| Formula | Symmetry | System | Theory | Result |
|---|---|---|---|---|
| cubic HfOs | Pm-3m | - | HSE06 | calculated band gap 0.00 eV |
| triclinic Li2C2O4·10H2O | P-1 | - | HSE06 | calculated band gap 5.46 eV |
| rhombohedral Y3InN4 | R-3m | - | HSE06 | calculated band gap 1.87 eV |
| rhombohedral V12Cu3Ga5N4 | R3 | (10-10) facet | r2SCAN | surface energy 2.53 J/m2 |